First-principles data

compound, symmetry, case, theory, remark, result
F/Si(100) at a coverage of 10.2 nm⁻² (substrate initially bare with p(2×2) buckled dimers), -, "recoil ejection of F from the surface, PKA: outermost F with 1 F–Si bond to the surface, E_PKA = 6.874 eV, direction: outward normal, cell: 1.18 nm², temperature: 0 K, one trajectory", r2SCAN molecular dynamics, -, maximum restoring force on the F atom 4.29 eV/Å; upward displacement of the F atom at maximum force 0.45 Å; exit angle relative to the surface normal as the fluorine breaks free 12 deg; lateral KE of the ejected F as it comes clear 0.03 eV; lattice kinetic energy as the departing F atom clears the slab 0.34 eV; displacement of the most displaced slab atom as the fluorine atom clears the surface 0.48 Å
the gas-phase ligand exchange TaF5 + Zn(C2H5)2 → Ta(C2H5)F4 + Zn(C2H5)F, -, -, collision-limit rate theory on PW6B95-D3(BJ)//ωB97X-D3(BJ), "not checked against measurements; no saddle was found, and the real rate may be far lower", log10 of an upper limit on the rate constant (cm³ molecule⁻¹ s⁻¹) at 100 °C in the high-pressure limit -14.7; log10 of an upper limit on the rate constant (cm³ molecule⁻¹ s⁻¹) at 200 °C in the high-pressure limit -13.4; log10 of an upper limit on the rate constant (cm³ molecule⁻¹ s⁻¹) at 300 °C in the high-pressure limit -12.6; log10 of an upper limit on the rate constant (cm³ molecule⁻¹ s⁻¹) at 400 °C in the high-pressure limit -12.0
"hydroxylated monoclinic ZrO2(-111), with 4.5 bridging OH per nm²", -, "N atom (in C6H4N3; bonded to N and C; accepting an H bond from O) of reacted benzotriazole (split into C6H4N3 (on Zr) and H (on O)), coverage 0.75 per nm²", HSE06 ΔSCF on r2SCAN+rVV10 geometries, not checked against measurements; other products may be lower, core-level N 1s binding-energy shift (relative to N bonded to N and C in gaseous benzotriazole) -1.14 eV
"asymmetric CSL boundary of fcc Rh with an O interstitial, Σ75, 52.2°, (3 -4 0)/(2 -11 10)", -, "site no. 1 of 164 in order of increasing energy from a machine-learning potential, 0.92 solutes per nm²", r2SCAN, not checked against measurements, energy change on moving the solute from its most stable site in bulk Rh to this site (negative if bound) -1.85 eV
amorphous SiO2 with 4.1×10¹⁴ OH/cm², -, "RuO4 adsorbed on a full inhibitor layer of butylphosphonic acid (bound by BuPO3H2 + OH* → PC4H10O3* + H2O; 3.4 per nm²), less one molecule per cell,, 1.45 nm² surface unit cell, gas-phase pressure of 10 Pa", transition-state theory on optB88-vdW//r2SCAN+rVV10, not checked against measurements; one patch of a glass that a learned potential made; the slab has a lower form; with estimated vibrations, "log10 of the equilibrium fractional coverage by the intact molecule at 250 °C, ignoring reactions -4.7"
monoclinic (P21/c) HfO2 with Be on 3.12% of the cation sites and compensating vacancies on 1.56% of the O sites, -, "clamped to the polar phase's (111) plane at +2% biaxial strain, in its own lowest orientation, one quasi-random Hf31BeO63 cell", r2SCAN+rVV10, -, mean BEC of Be 2.00 e; mean BEC of Hf 5.12 e; mean BEC of O -2.55 e
fourth transition state in the aqueous cleavage of the Si-N bond of Si(NH2)2F-NHSiH3 (a cluster model of silicon nitride) by water, -, "2 further explicit waters, in pure water, associative path; at this point: H transfer", B3LYP-D4/C-PCM, -, distance between the central Si and the leaving N 2.004 Å; magnitude of the imaginary frequency ν‡ 664 1/cm
the reaction NCHO* + O* → NCO* + OH* on Cu(111), -, -, harmonic transition-state theory on rev-vdW-DF2, this method missed its lab check on barriers, "lg(kf/s⁻¹) at 200 °C, site-normalised, unit coverages 2.4; lg(kf/s⁻¹) at 300 °C, site-normalised, unit coverages 4.3; lg(kf/s⁻¹) at 400 °C, site-normalised, unit coverages 5.7; log₁₀(k_−1/s⁻¹), reverse step, per site with θ = 1 for each reacting adsorbate, T = 300 °C -5.9"
glassy InGaZnO4, -, "O atom (bonded to 1 In, 1 Ga and 1 Zn; 2.27 Å from the defect) at interstitial H (charge +1; as a hydroxyl; nearest metals Zn at 2.2 Å, Ga at 2.3 Å, In at 2.4 Å, In at 2.6 Å and Zn at 2.7 Å)", r2SCAN, such values missed their lab check; a learned potential made the glass, ¹⁷O quadrupole coupling constant (C_Q) 4.42 MHz; quadrupole asymmetry parameter η 0.44
ordered Hf0.5Zr0.5O2, "P21, No. 4", "aluminum-on-hafnium substitution, chemically ordered alloy, growth conditions giving the lowest formation energy, Δμ(Al) = -6.62 eV, Δμ(Hf) = -9.21 eV with respect to elemental Al and Hf", r2SCAN with HSE06 band edges, not checked against measurements, formation energy at the VBM for charge state +1 1.42 eV; formation energy at the VBM for charge state 0 2.65 eV; formation energy at the VBM for charge state -1 3.75 eV; midgap formation energy 0.89 eV
a-InGaO (In:Ga = 3:1), -, "O atom (neighbours Ga at 1.84 Å (which has 3 O), Ga at 1.92 Å (4 O), In at 2.26 Å (6 O); 2.2 Å from the defect) at an O vacancy (charge +1; the missing O was bonded to 1 In and 2 Ga; nearest metals Ga at 1.7 Å, In at 2.1 Å, Ga at 2.1 Å, Ga at 3.2 Å and In at 3.2 Å)", LAK on r2SCAN geometries, a learned potential made the glass; this form is never the stable one in HSE06, integrated s spin density within the atom's PAW sphere 0.006 electrons; p component of the local spin magnetization in the PAW sphere 0.068 electrons
"TiN(111), with a full layer of NH in the places of the next N", -, 0.93 nm² cell, r2SCAN+rVV10, -, work function Φ 2.49 eV
an adlayer of atomic I on Al-terminated γ-TiAl(110), -, 1.37 nm² cell, rev-vdW-DF2, not checked against measurements; the surface itself rearranges; at best metastable in rev-vdW-DF2; lies above a mixture of thinner and denser layers in rev-vdW-DF2, "average formation energy per adsorbate at a coverage of 5.8 nm⁻², relative to gas-phase I2 -1.47 eV"
a-InZnO (In:Zn = 1:1), -, "In atom (neighbours O at 2.07, 2.09, 2.10 and 2.23 Å; H at 1.95 Å; nearest metal In at 3.11 Å; 1.95 Å from the defect) at interstitial H (charge -1; as H on metal; nearest metals In at 2.0 Å, In at 2.0 Å, Zn at 2.8 Å, In at 2.9 Å and In at 3.8 Å)", r2SCAN, "not checked against measurements; a learned potential made the glass; usually not the lowest form at this charge; without the cell's charged background, about 0.2 eV higher per unit of positive charge; with the core hole its sign may differ", "In 1s binding energy shift in the initial-state approximation, relative to the In mean in the pristine film 0.07 eV; defect-induced initial-state shift in the In 1s binding energy of the same atom -0.17 eV"
Ta, Im-3m, "free-standing 1.17 nm thick (110) film, 5 atomic layers, with 6.5 O atoms/nm² adsorbed in an ordered layer on the top face, 300 K, current along [001]", PBEsol on rescaled r2SCAN geometries, not checked against measurements, ballistic-limit G/W (chemical potential shift Δμ = -0.2 eV) 20.6 G₀/nm; ballistic-limit G/W (chemical potential shift Δμ = -0.1 eV) 21.0 G₀/nm; ballistic-limit G/W (chemical potential shift Δμ = +0.1 eV) 20.4 G₀/nm; ballistic-limit G/W (chemical potential shift Δμ = +0.2 eV) 19.0 G₀/nm
the gas-phase reaction Al(thd)3 → Al(thd)2 + thd, -, "thd: 2,2,6,6-tetramethyl-3,5-heptanedionato", a collision-limit estimate on r2SCAN-D4//PBE0-D3(BJ), not checked against measurements; the program warned about an electronic state, "log10 k∞ (s⁻¹), upper bound, 200 °C -24.9; log10 k∞ (s⁻¹), upper bound, 300 °C -16.6; log10 k∞ (s⁻¹), upper bound, 400 °C -10.8"
H-terminated Ge(100)-(2×1) (one H per dimer atom), -, "band of the symmetric Hf-Cl stretch of Cl bonded to Hf (one mode per cell) at the reacting site after the step Ge-H* + HfCl4 → Ge-HfCl3* + HCl, cell area 1.3 nm²", r2SCAN+rVV10, the product may have lower forms, harmonic frequency 380 1/cm; harmonic frequency ω of the deuterated analog (D for H) 380 1/cm
"thermal ALD of Ru on Ru(0001) from Ru(dmbd)(CO)3, then O2", -, "doses: 10 Pa for 2 s then 100 Pa for 10 s, with 5 s purges, dmbd: 2,3-dimethylbutadiene", a mean-field microkinetic model on rev-vdW-DF2 (worse than guessing on published processes), "this model missed its lab check; the model has no sink for the precursor's carbon, so any that stays limits growth; self-limited growth; may be a numerical spike", net areal density of Ru atoms added per cycle at 200 °C 3.4 atoms/nm²
bare tungsten(110), -, "H2O adsorbed on a full inhibitor layer of (dimethylamino)trimethylsilane (bound by SiMe3(NMe2) → SiC5H14N* + ½ H2; 2.0 per nm²), 1.48 nm² supercell", r2SCAN+rVV10, -, "d(O_ads–H_surf), shortest 2.36 Å; sum of the Bader net atomic charges over the adsorbed molecule -0.05 e"
gaseous GeF3⁻, -, anion of: trifluorogermyl radical, ωB97M-V//ωB97X-D3(BJ), -, multiplicity of the most stable spin state 1
AgZr5Sb3, "P63/mcm, No. 193", structure optimized with r2SCAN, HSE06 + Boltzmann transport with a constant mean free path, the same calculation in r2SCAN missed its lab check; so anisotropic that a polycrystal's value can lie far from the mean, ordinary Hall coefficient R0 at 295 K in a weak field parallel to a (negative for electron-like carriers) 0.138 ×10⁻¹⁰ m³/C; ordinary weak-field Hall coefficient at 295 K with the field along the c axis (negative for electron-like carriers) -33.6 ×10⁻¹⁰ m³/C; direction-averaged ordinary low-field Hall coefficient RH at 295 K (negative for electrons) -11.1 ×10⁻¹⁰ m³/C
bare 4H-SiC(11-20), -, -, r2SCAN ΔSCF on r2SCAN+rVV10 geometries, -, "Si 2p3/2 core-level binding energy of an interior atom about 5 Å below the surface (relative to vacuum, calibrated against one experimental peak) 105.53 eV; C 1s core-level binding energy of an interior atom about 5 Å below the surface (relative to vacuum, calibrated against one experimental peak) 287.81 eV"
"amorphous mixed oxide of indium, gallium and zinc in the atomic proportions 2:1:1", -, "Ga atom (neighbours O at 1.84, 1.86 and 1.95 Å; nearest metal Zn at 2.83 Å; 1.81 Å from the defect) with the most spin in its sphere at an O vacancy (charge +1; the missing O was bonded to 1 Ga and 2 Zn; nearest metals Ga at 1.8 Å, Zn at 2.0 Å, Zn at 2.8 Å, Zn at 3.0 Å and Zn at 3.3 Å)", HSE06 on r2SCAN geometries, not checked against measurements; a learned potential made the glass; this method's Ga and In couplings were 30 to 70% too small in two measured radicals; the isotropic part lacks core polarization; this form is never the stable one in HSE06, isotropic ⁶⁹Ga hyperfine interaction A_iso 2304 MHz; principal value of A(⁶⁹Ga) with the smallest magnitude 2224 MHz; ⁶⁹Ga hyperfine principal value (intermediate in magnitude) 2225 MHz; largest-magnitude principal component of the gallium-69 hyperfine interaction 2463 MHz
zinc-blende Si0.5Ge0.5, "F-43m, No. 216", "boron interstitial defect, chemically ordered alloy, total spin moment of 1 μ_B in the 0 charge state and 0 μ_B in the -1 charge state, with the -1 state in a metastable geometry", HISS, "one charge is never the lowest (negative U); a lower electronic state was found; such barriers missed their lab check, and real ones can be far lower", "electron capture barrier Eb (classical, CCD, initial charge state q = 0) 0.03 eV; Marcus barrier height for electron trapping at the defect with charge 0 0.02 eV"
Ti5Si3, P63/mcm, interstitial C, RPBE, not checked against measurements, "ΔEf relative to the most stable C site (Ti-rich limit set by E_f = 0 for a native defect) 0.00 eV; ΔEf relative to the most stable C site (Si-rich limit set by E_f = 0 for a native defect) 0.00 eV; E_f − E_f,min for C sites at mid-range chemical potentials 0.00 eV"
gas-phase dissociative ionization e⁻ + InCl2(OPh) → InCl(OPh)⁺ (rearranged) + Cl + 2 e⁻, -, -, r2SCAN-D4//ωB97X-D3(BJ), not checked against measurements, thermochemical threshold Eth(0 K) 11.11 eV
Cl at the coincidence interface of Cu(111) with Ta-terminated trigonal Ta2N(0001), -, "substituting for Cu 0.6 Å from the interface plane, one solute atom per 0.72 nm², matched at 13:9 surface cells, rotated by 13.9°, Ta2N strained by -1.2% and -1.2%", r2SCAN, "not checked against measurements; an idealized interface, with no sites tried inside the Ta2N", "solute segregation energy, referenced to a substitutional site in bulk Cu (negative values favour segregation) -0.34 eV"
the reaction MoCl4(g) → Mo(s) + 2 Cl2(g), -, -, RPBE//rev-vdW-DF2, "this method missed its lab check, putting depositions too far uphill", "reaction energy (electronic) 4.31 eV; thermodynamic driving force as ΔG of reaction at 200 °C, each gas at 1 bar 3.83 eV; thermodynamic driving force as ΔG of reaction at 300 °C, each gas at 1 bar 3.74 eV; thermodynamic driving force as ΔG of reaction at 400 °C, each gas at 1 bar 3.65 eV"
gas-phase dissociative electron attachment e⁻ + C2F5COF → C2F5 + FCO⁻ (much stretched), -, parent molecule: pentafluoropropionyl fluoride, PBE0-D3(BJ)//ωB97X-D3(BJ), not checked against measurements, thermochemical threshold Eth(0 K) 1.47 eV
molecular O2 at an interstitial site in a-In-Zn-O (In:Zn atomic ratio 2:1), -, "electron chemical potential at the CBM, O2 gas reservoir", HSE06 (relaxed in HSE06), "a learned potential made the glass; not checked against measurements, and a related check on crystals missed; without dispersion", standard deviation of the energy of formation at charge 0 across sites neighbouring voids 0.41 eV; standard deviation of the energy of formation at charge -1 across sites neighbouring voids 0.44 eV; standard deviation of the energy of formation at charge -2 across sites neighbouring voids 0.47 eV
otherwise H-passivated C(111) diamond surface, -, "reaction CH3* → CH3(g) (desorption of a radical) at a surface C atom, H* on an C next to the site, 0.88 nm² cell", r2SCAN+rVV10, not checked against measurements, desorption energy (E_des) 3.42 eV
perovskite SrTiO3 with 4 Sr replaced by Ca in a supercell of 8 formula units, -, "one quasi-random cell, (110) film at +2% biaxial strain, space group P1, pseudocubic axes a ≤ b, single domain at 0 K and fixed strain", r2SCAN+rVV10 with PBEsol's Born charges and ε∞, "this method missed its lab check; the perovskite cell's tilts and polarity may come from its cation order; for one orientation of the dopants; the cell is polar, so this may be a frozen ferroelectric's response; r2SCAN+rVV10 missed a lab check of how strain shifts anatase's soft mode; omits the quantum motion that keeps real SrTiO3 non-polar", out-of-plane induced polarization at 1 MV/cm (softer sense) 11.46 μC cm⁻²; energy-storage density W at 1 MV/cm normal to the film in the softer sense 6.31 J/cm³